First-principles data

Q: What does HSE06 + one-dimensional multiphonon theory give for Pt on Si's site next to Sb on Si's site in diamond cubic Si (Fd-3m) (net spin 0 μB at charge +1 and 1 μB at charge 0) (remark: from an extrapolated curve; other routes probably dominate; such values missed their lab check badly, and real capture can be far faster)?
A: The direct MPE hole capture cross section at 150 K (initial charge 0) is 2.5e-21 cm², the direct MPE hole capture cross section at 450 K (initial charge 0) is 2.9e-17 cm², the C_p (300 K, direct multiphonon capture, defect charge q = 0 before capture) is 2.1e-11 cm³/s and the local Arrhenius activation energy of the cross-section for capturing a hole at charge 0, near 300 K is 0.22 eV.

Task: estimate the HSE06 + one-dimensional multiphonon theory result for Cu_Si in 3C-silicon carbide (No. 216) (M_tot = 3 μ_B at q = 0, M_tot = 2 μ_B at q = -1) (remark: the spin is unsure; the carrier changes its orbital on the way; from an extrapolated curve; other routes probably dominate; such values missed their lab check badly, and real capture can be far faster).
Answer: direct MPE hole capture cross section at 150 K (initial charge -1) 3.1e-20 cm², direct MPE hole capture cross section at 450 K (initial charge -1) 7.8e-20 cm², C_p (300 K, direct multiphonon capture, defect charge q = -1 before capture) 3.3e-13 cm³/s and local Arrhenius activation energy of the cross-section for capturing a hole at charge -1, near 300 K 0.03 eV